First-principles data

[r²SCANh] MnHg7Cu8Ag8Ge8S32 (I-4, No. 82): cell volume per atom = 21.3 Å³ per atom
[r²SCAN+rVV10] Tl2CN2 (P-1), (01-1) surface: semilocal EA = 2.71 eV, ionization potential (semilocal DFT) = 4.47 eV
[HSE06] AlMg2CuSe4 (I-42m, No. 121): computed E_g^dir = 2.72 eV
[HSE06] In3Al5O12 (Ia-3d): computed VBM–CBM gap = 4.26 eV
[r2SCAN] GaMn6V5 (Immm, No. 71), no spin: cell volume per atom = 11.7 Å³ per atom
[r2SCAN] AlYEr (Pnma, No. 62) (remark: 4f moments left out): total magnetic moment per atom = 0.00 Bohr magnetons per atom
[r2SCAN] NbLa3Si6O18 (P1, No. 1): total magnetic moment per atom = 0.07 Bohr magnetons per atom
[r²SCAN+D4] RhAgS2 (R3m, No. 160): crystal density = 6.37 g/cm³, decomposition energy ΔE_d (compound minus competing phases) = 29 meV per atom
[r2SCAN] Sc2O2Te (I4/mmm): elongation of the Wulff polyhedron = 1, area fraction of {001} facets in the Wulff shape = 20 %
[r2SCAN] Sc2BiTe (Pbcm), (230) surface: specific surface energy = 0.82 J/m^2
[r²SCAN+U+rVV10] CuC4H4O4·H2O (Pmn21, No. 31): crystal density = 2.35 g/cm³, decomposition energy ΔE_d (compound minus competing phases) = 109 meV per atom
[r²SCANh] Cd2MgTe3 (Cc, No. 9), neutral Te vacancy, Te-rich: E_f = 3.19 eV
[DD-RSH-CAM with spin-orbit coupling] beta-SnB4O7: computed smallest vertical gap relative to the band gap E_g, both from DD-RSH-CAM = 0.66 eV
[r2SCAN] SrAgP (P63/mmc), (10-12) surface (remark: on (10−12), C next to Sr, H to P): adsorption energy ΔE_ads of CH4 dissociated into neighboring fragments, calculated with r2SCAN = 1.14 eV
[r²SCAN+U] Co2As2O5 (P-1, No. 2): crystal density = 4.76 g/cm³
[r2SCAN] Al5Hf2Ge (P4/mmm, No. 123): crystal density = 6.91 g/cm³, decomposition energy ΔE_d (compound minus competing phases) = 6 meV per atom, crystal binding energy relative to isolated atoms = 4.74 eV atom⁻¹, N(E_F) = 0.21 per eV per atom